{"formula": "monoclinic In6P3AsSb2", "sg": "Pm, #6", "case": "neutral V_In center (site 4 of 6), cell size N_atoms = 24", "xc": "GAM", "remark": "doubtful", "total magnetization of the cell [μ_B]": 0.044, "largest on-site spin moment [μ_B]": 0.009}
{"formula": "2H-YCuO2", "sg": "P63/mmc", "case": "Co substituting for Cu, 1 in 8", "xc": "DFT-PBEsol", "total magnetization of the cell [μ_B]": 2, "largest on-site spin moment [μ_B]": 1.870}